crystal  symmetry  method  remark  result
TaNb2Se3  No. 155  rVV10  -  theoretical electronic band gap 0.00 eV
TiAu8  No. 139  r2SCAN+SOC  doubtful: it includes the strain energy of another functional's geometry  E_form -0.12 eV per atom